Calculated properties

| Compound | Space group | Case | Functional | Remark | Mean electron effective mass [electron masses] |
|---|---|---|---|---|---|
| Ta₂LiNaO₆ | R3, no. 146 | under biaxial strain of -3% in the (101̄0) plane, other dimensions fixed | DFT (PBE) | doubtful | 0.85 |
| ZrAl₂BaO₆ | I4̄2m, no. 121 | - | DFT (PBEsol) | - | 2.02 |